When Y₅Se₅S₂ in #12 is calculated with r2SCAN+rVV10, the color coordinate L* is 50, the CIELAB a* (+ red, − green) is -1, the CIE b* is -9 and the chroma C* is 9.
When Na2ZrGeSe4 in P2/m is calculated with r²SCAN, the theoretical band-gap energy is 0.38 eV.